Calculated properties

Zr6AuAg (Pm-3) was studied in DFT-r2SCAN, where its lattice constant a equals 5.527 Å.
A cobalt substitutional on platinum (Co(Pt)) (site 2 of 4) in monoclinic Ni3 Pt4 Si8 Ti1 (Pm) (1/8 substitution) was studied in DFT-r2SCAN, where its lattice constant a equals 5.917 Å, its unit-cell edge length b equals 3.468 Å, its c-axis length equals 10.80 Å, its average bond length at the dopant site (10 nearest neighbors) equals 2.554 Å and its per-atom volume change ΔV/V_0 equals -1.623 %.
Within DFT-r2SCAN, monoclinic In2 O1 Y4 (P2_1/m) is found to have a lattice constant a of 6.362 Å, a unit-cell edge length b of 6.859 Å, a c-axis length of 9.061 Å, a crystal density of 5.393 g/cc, an avg. NN distance r_NN of 2.474 Å and a lattice angle β of the conventional cell of 110.5 deg.
Within DFT-r2SCAN, a selenium substitutional on phosphorus (Se(P)) in cubic P3 Ti4 (I-43d) (1/12 substitution) is found to have a lattice constant a of 7.438 Å, an average bond length at the dopant site (8 nearest neighbors) of 2.653 Å and a per-atom volume change ΔV/V_0 of 1.054 %.
A zinc substitutional on copper (Zn(Cu)) in tetragonal Al5 Cu1 Hf1 (P4/mmm) (1/4 substitution) was studied in DFT-r2SCAN, where its lattice constant a equals 4.179 Å, its c-axis length equals 6.671 Å, its average bond length at the dopant site (8 nearest neighbors) equals 2.534 Å and its per-atom volume change ΔV/V_0 equals 1.431 %.
Within DFT-r2SCAN, an iridium substitutional on strontium (Ir(Sr)) in rock salt strontium oxide (1/27 substitution) is found to have a lattice constant a of 5.129 Å, an average bond length at the dopant site (6 nearest neighbors) of 2.468 Å and a per-atom volume change ΔV/V_0 of -1.800 %.
Within DFT-r2SCAN, a titanium substitutional on zinc (Ti(Zn)) in spinel zinc gallate (25% Ti substitution) is found to have a lattice constant a of 8.381 Å, an average bond length at the dopant site (4 nearest neighbors) of 2.025 Å and a per-atom volume change ΔV/V_0 of 1.927 %.
An indium substitutional on boron (In(B)) (site 3 of 3) in orthorhombic Al1 B1 N2 (Imm2) (25% In substitution) was studied in r²SCAN+D3(BJ), where its lattice constant a equals 2.794 Å, its unit-cell edge length b equals 22.08 Å, its c-axis length equals 4.951 Å, its average bond length at the dopant site (3 nearest neighbors) equals 2.078 Å and its per-atom volume change ΔV/V_0 equals -0.542 %.
Within DFT-r2SCAN, IrPt2 (P-3m1) is found to have a lattice constant a of 2.776 Å, a c-axis length of 6.705 Å, a crystal density of 21.61 g/cc, an avg. NN distance r_NN of 2.724 Å and a shortest interatomic distance of 2.724 Å.
A silver substitutional on platinum (Ag(Pt)) (next to 11 Fe and 1 Mn) in monoclinic Fe8 Mn1 Pt3 (P2/m) (1/6 substitution) was studied in DFT-PBEsol (remark: not the ground state), where its lattice constant a equals 5.149 Å, its unit-cell edge length b equals 3.791 Å, its c-axis length equals 8.147 Å, its average bond length at the dopant site (12 nearest neighbors) equals 2.621 Å and its per-atom volume change ΔV/V_0 equals 0.550 %.
monoclinic La3 Ni4 Si2 (C2/m) was studied in DFT-r2SCAN, where its lattice constant a equals 11.32 Å, its unit-cell edge length b equals 4.049 Å, its c-axis length equals 8.338 Å, its crystal density equals 6.645 g/cc, its avg. NN distance r_NN equals 2.528 Å and its lattice angle β of the conventional cell equals 112.2 deg.
A gold substitutional on copper (Au(Cu)) (site 3 of 3) in tetragonal Ag1 Cu3 Zn4 (P4/mmm) (1/12 substitution) was studied in DFT-r2SCAN (remark: doubtful: the k-mesh, or the interpolation on it, may be too coarse), where its lattice constant a equals 3.907 Å and its c-axis length equals 7.059 Å.
Within DFT-r2SCAN, a silicon substitutional on nitrogen (Si(N)) in orthorhombic N1 Na5 O4 W1 (Cmc2_1) (1/4 substitution) is found to have a lattice constant a of 9.815 Å, a unit-cell edge length b of 5.969 Å, a c-axis length of 10.59 Å, a ⟨d_NN⟩ at the dopant site of 2.352 Å and a per-atom volume change ΔV/V_0 of 4.155 %.
Within DFT-r2SCAN, Hf substituting for Zr in ZrPd3Ge2 (Pmc21) (1 in 4) is found to have a lattice constant a of 3.713 Å, a unit-cell edge length b of 7.828 Å, a c-axis length of 6.784 Å, an average bond length at the dopant site (13 nearest neighbors) of 2.967 Å and a per-atom volume change ΔV/V_0 of -0.244 %.
Within DFT-r2SCAN, a silicon substitutional on gallium (Si(Ga)) (8-fold site) in orthorhombic Ga3 Ni1 Pt4 Y2 (C222) (1/9 substitution) is found to have a lattice constant a of 5.728 Å, a unit-cell edge length b of 5.741 Å, a c-axis length of 10.78 Å, an average bond length at the dopant site (8 nearest neighbors) of 2.671 Å and a per-atom volume change ΔV/V_0 of -0.417 %.
URuGa5 (P4/mmm) was studied in DFT-PBEsol, where its lattice constant a equals 4.285 Å and its c-axis length equals 6.686 Å. Experimentally, it has c = 6.8 Å (HoGa5Co type).